Simulation summary

formula & symmetry & system & functional & remark & result \\
\hline
pyrite-type platinum dinitride & - & Mn on the Pt site, Mn doping level: 12.5% & GGA-PBEsol & - & total spin magnetic moment of the cell 3 μB; largest local magnetic moment (spin contribution) 2.779 μB \\
ordered Mg0.5Cd0.25Zn0.25O & No. 123 & neutral Mg vacancy (site 2 of 2), 32-atom simulation cell & B1WC & doubtful & total spin magnetic moment of the cell 0.500 μB; largest local magnetic moment (spin contribution) 0.071 μB \\
Cu3VSe2Te2 & Cmm2 & neutral V-on-Te antisite, 32-atom cell & GGA-PBEsol & - & total spin magnetic moment of the cell 5 μB; largest local magnetic moment (spin contribution) 2.875 μB \\
double perovskite Sr2AlTaO6 & Fm-3m & Mn substituting for Ta, 1 in 4 & PBEsol+SOC & doubtful: the moment doesn't fit the electron count, so bands are partly filled on this k-mesh & total spin magnetic moment of the cell 2.664 μB; largest local magnetic moment (spin contribution) 2.369 μB; highest atom-resolved orbital moment m_L in absolute value 0.087 μB \\
InAl2As2Sb & No. 156 & neutral Sb vacancy (next to 1 Al and 3 In), 48-atom simulation cell & r2SCAN+rVV10 & doubtful & total spin magnetic moment of the cell 0.334 μB; largest local magnetic moment (spin contribution) 0.047 μB \\
Ga4Al2PSb5 & No. 156 & Ge on the Ga site (site 4 of 4), 1 in every 12 substituted & DFT-LDA & doubtful & total spin magnetic moment of the cell 0.000 μB; largest local magnetic moment (spin contribution) 0.000 μB \\
RaFAt & No. 129 & O on the F site, 1 in every 8 substituted & r²SCAN & - & total spin magnetic moment of the cell 1 μB; largest local magnetic moment (spin contribution) 0.759 μB \\
Ruddlesden-Popper K3Ni2F7 & - & neutral F vacancy (site 1 of 3), 24-atom simulation cell & r²SCAN & not the ground state & total spin magnetic moment of the cell 7 μB; largest local magnetic moment (spin contribution) 1.766 μB \\
ordered In0.75Al0.25As & No. 8 & neutral In vacancy (site 2 of 6), 48-atom simulation cell & r2SCAN+D3(BJ) & doubtful: the moment doesn't fit the electron count, so bands are partly filled on this k-mesh & total spin magnetic moment of the cell 0.651 μB; largest local magnetic moment (spin contribution) 0.136 μB \\
α-cristobalite germanium(IV) oxide & No. 92 & Rh on the Ge site, 1 in every 8 substituted & WC & - & total spin magnetic moment of the cell 1 μB; largest local magnetic moment (spin contribution) 0.601 μB \\
orthorhombic La2CoO4 & - & N on the O site (6-fold site), 1 in every 16 substituted & GGA-PBEsol & doubtful & total spin magnetic moment of the cell 7.065 μB \\
SrBiO3 & No. 146 & neutral Sr vacancy (site 1 of 2), 30-atom simulation cell & optB88-vdW & doubtful & total spin magnetic moment of the cell 0.249 μB; largest local magnetic moment (spin contribution) 0.037 μB \\